DFT results

With PBEsol, we obtain for zinc-blende boron nitride (uniaxially strained by -2.4% along [110]) a hole conductivity effective mass (directional harmonic mean) of 0.533 m_e, a strain energy of 10.64 meV/atom and a uniaxial stress (tension positive) of -23.41 GPa. With PBEsol, we obtain for rubidium lutetium telluride (RbLuTe2) (R-3m) a hole conductivity effective mass (directional harmonic mean) of 0.284 m_e, a shear modulus (VRH average) of 18.84 GPa, a Young's modulus E in the Hill approximation of 46.99 GPa, a c11 of 57.61 GPa and a c12 of 15.53 GPa. Calculations on cubic boron arsenide (+2.4% biaxial (111) strain at constant perpendicular cell length) with WC yield a hole conductivity effective mass (directional harmonic mean) of 0.246 m_e. Calculations on antifluorite rubidium sulfide with PBE (remark: doubtful) yield a hole conductivity effective mass (directional harmonic mean) of 2.805 m_e. Calculations on ZrCoP (F-43m) with LDA yield a hole conductivity effective mass (directional harmonic mean) of 1.205 m_e, a shear modulus (VRH average) of 92.97 GPa, a Young's modulus E in the Hill approximation of 240.0 GPa, a c11 of 335.5 GPa and a c12 of 119.3 GPa. Calculations on hexagonal lanthanum oxysulfide (P-3m1) (biaxial ε∥ = +1.6%, (0001) plane) with LDA yield a hole conductivity effective mass (directional harmonic mean) of 1.722 m_e. With PBEsol, we obtain for MgSnN2 (magnesium tin nitride) (R-3m) a hole conductivity effective mass (directional harmonic mean) of 0.965 m_e, a shear modulus (VRH average) of 124.0 GPa, a Young's modulus E in the Hill approximation of 299.1 GPa, a c11 of 387.9 GPa and a c12 of 93.42 GPa. Calculations on InGa2AlAs4 (P-4m2) (on the lattice of InGa2AlP4) with PBE+D3 yield a hole conductivity effective mass (directional harmonic mean) of 0.148 m_e. With PBE+SOC, we obtain for gallium indium nitride (Ga2InN3) (P3m1) a hole conductivity effective mass (directional harmonic mean) of 0.171 m_e. With PBE, we obtain for antifluorite rubidium selenide (remark: doubtful) a hole conductivity effective mass (directional harmonic mean) of 2.611 m_e. With r2SCAN, we obtain for rhombohedral BTO (R3m) (uniaxially strained by +1.5% along [0001]) (remark: doubtful) a hole conductivity effective mass (directional harmonic mean) of 1.235 m_e. Calculations on Sr4TeS3 (Pm-3m) with PBEsol yield a hole conductivity effective mass (directional harmonic mean) of 0.402 m_e, a shear modulus (VRH average) of 29.95 GPa, a Young's modulus E in the Hill approximation of 74.01 GPa, an ω_max(Γ) of the simulation cell of 194.6 cm^-1, an energy of mixing ΔE_mix (reference states: SrS and SrTe, both in space group Fm-3m) of 84.31 meV/atom and a ν (Hill average) of 0.235. With PBEsol, we obtain for ordered Na0.75Li0.25Br (Pm-3m) a hole conductivity effective mass (directional harmonic mean) of 0.927 m_e, a shear modulus (VRH average) of 13.17 GPa, a Young's modulus E in the Hill approximation of 33.15 GPa, an ω_max(Γ) of the simulation cell of 169.9 cm^-1, a ν (Hill average) of 0.258 and a vL (polycrystal) of 3.490 km/s. With PBEsol, we obtain for CuPt-ordered In0.5Ga0.5P (R3m) a hole conductivity effective mass (directional harmonic mean) of 0.160 m_e, a shear modulus (VRH average) of 39.98 GPa, a Young's modulus E in the Hill approximation of 101.5 GPa, a c11 of 131.2 GPa and a c12 of 45.13 GPa. With LDA, we obtain for NaCl-type lithium iodide (biaxial ε∥ = +1.5%, (001) plane) a hole conductivity effective mass (directional harmonic mean) of 0.634 m_e, a strain energy of 1.726 meV/atom and an avg. in-plane stress (+ = tension) of 0.743 GPa. With r2SCAN+D4, we obtain for antifluorite lithium selenide (pressure: 3 GPa) a hole conductivity effective mass (directional harmonic mean) of 0.589 m_e.